gas-phase dissociative ionization e⁻ + VCl3(SMe) → VCl2(SMe)⁺ (rearranged) + Cl + 2 e⁻ | B2GP-PLYP-D3(BJ)//ωB97X-D3(BJ) (remark: not checked against measurements) | thermochemical threshold at 0 K 11.84 eV
reaction MoCl4(g) + e⁻ → MoCl3⁺(g) + Cl(g) + 2e⁻ | r2SCAN-D4//ωB97X-D3(BJ) (remark: not checked against measurements) | thermochemical threshold at 0 K 12.43 eV
dissociative electron attachment to gas-phase SnH(SiH3) forming SiH3⁻ and SnH | r2SCAN-D4//ωB97X-D3(BJ) (remark: not checked against measurements) | thermochemical threshold at 0 K 0.77 eV
the gas-phase dissociative electron attachment e⁻ + C2HCl3 → CHClCCl + Cl⁻, parent molecule: trichloroethylene | B2GP-PLYP-D3(BJ)//ωB97X-D3(BJ) (remark: not checked against measurements) | thermochemical threshold at 0 K 0.25 eV
the gas-phase dissociative ionization e⁻ + InMe2(iBu) → InMe(iBu) + CH3⁺ + 2 e⁻ | PBE0-D3(BJ)//ωB97X-D3(BJ) (remark: not checked against measurements) | thermochemical threshold at 0 K 12.60 eV
electron-impact ion-pair formation from gas-phase TeOBr giving TeBr⁺ and O⁻ | ωB97M-V//ωB97X-D3(BJ) (remark: not checked against measurements) | thermochemical threshold at 0 K 10.64 eV
the gas-phase dissociative electron attachment e⁻ + TeO2Br → TeOBr⁻ + O | B2GP-PLYP-D3(BJ)//ωB97X-D3(BJ) (remark: not checked against measurements; a ground state's spin is unsure) | thermochemical threshold at 0 K 0.06 eV
gas-phase ion-pair formation e⁻ + AlMe2(NiPr2) → AlMe2⁻ + NiPr2⁺ (rearranged) + e⁻ | B2GP-PLYP-D3(BJ)//ωB97X-D3(BJ) (remark: not checked against measurements) | thermochemical threshold at 0 K 8.24 eV
dissociative electron attachment to gas-phase RuFCl2 yielding RuCl2⁻ + F | ωB97M-V//ωB97X-D3(BJ) (remark: not checked against measurements) | thermochemical threshold at 0 K 0.51 eV
gas-phase dissociative ionization e⁻ + SiF3(NEtMe) → SiF3⁺ + NEtMe + 2 e⁻ | CCSD(T)//ωB97X-D3(BJ) (remark: not checked against measurements) | thermochemical threshold at 0 K 13.66 eV
dissociative electron attachment to gas-phase RuO(OH) forming OH⁻ and RuO | B2GP-PLYP-D3(BJ)//ωB97X-D3(BJ) (remark: not checked against measurements; a ground state's spin is unsure) | thermochemical threshold at 0 K 2.11 eV
gas-phase dissociative ionization e⁻ + Ta(NtBu)H3 → Ta(NtBu)H2 + H⁺ + 2 e⁻ | PBE0-D3(BJ)//ωB97X-D3(BJ) (remark: not checked against measurements) | thermochemical threshold at 0 K 16.93 eV
dissociative electron ionisation of an isolated SnOCl molecule giving neutral SnCl, O⁺ and 2 outgoing electrons | ωB97M-V//ωB97X-D3(BJ) (remark: not checked against measurements) | thermochemical threshold at 0 K 17.16 eV
e + MoH → Mo+ + H- + e (ion-pair production, gas phase) | ωB97M-V//ωB97X-D3(BJ) (remark: not checked against measurements) | thermochemical threshold at 0 K 8.52 eV
dissociative electron attachment to gas-phase SbH2I yielding SbH2⁻ + I | CCSD(T)//ωB97X-D3(BJ) (remark: not checked against measurements) | thermochemical threshold at 0 K 0.70 eV
dissociative electron attachment to gas-phase SiF(OH)3 yielding Si(OH)3⁻ + F | r2SCAN-D4//ωB97X-D3(BJ) (remark: not checked against measurements) | thermochemical threshold at 0 K 5.75 eV
the gas-phase dissociative electron attachment e⁻ + SnH3(NH2) → SnH3 + NH2⁻ | ωB97M-V//ωB97X-D3(BJ) (remark: not checked against measurements) | thermochemical threshold at 0 K 2.45 eV
gas-phase ion-pair formation e⁻ + BCl2(NHtBu) → BCl(NHtBu)⁺ + Cl⁻ + e⁻ | PBE0-D3(BJ)//ωB97X-D3(BJ) (remark: not checked against measurements) | thermochemical threshold at 0 K 7.82 eV
electron-impact ion-pair formation from gas-phase Rh(N2) giving N2⁺ + Rh⁻ | r2SCAN-D4//ωB97X-D3(BJ) (remark: not checked against measurements; an atom's spin-orbit lowering may be too small) | thermochemical threshold at 0 K 15.58 eV
the gas-phase dissociative ionization e⁻ + AcOnBu → CH3CH2CH2CH2O⁺ (rearranged) + CH3CO + 2 e⁻, parent molecule: butyl acetate | PBE0-D3(BJ)//ωB97X-D3(BJ) | thermochemical threshold at 0 K 10.22 eV
the gas-phase dissociative ionization e⁻ + ZrFCl3 → ZrCl3⁺ + F + 2 e⁻ | CCSD(T)//ωB97X-D3(BJ) (remark: not checked against measurements) | thermochemical threshold at 0 K 14.41 eV
the gas-phase ion-pair formation e⁻ + AuMe(PH3) → Au(PH3)⁺ + CH3⁻ + e⁻ | PBE0-D3(BJ)//ωB97X-D3(BJ) (remark: not checked against measurements) | thermochemical threshold at 0 K 9.78 eV
gas-phase ion-pair formation e⁻ + AlMe(OtBu) → Al(OtBu)⁺ + CH3⁻ + e⁻ | r2SCAN-D4//ωB97X-D3(BJ) (remark: not checked against measurements) | thermochemical threshold at 0 K 9.85 eV
gas-phase dissociative electron attachment e⁻ + GaMe3(C2H4) → GaMe2(C2H4)⁻ + CH3 | B2GP-PLYP-D3(BJ)//ωB97X-D3(BJ) (remark: not checked against measurements) | thermochemical threshold at 0 K 1.69 eV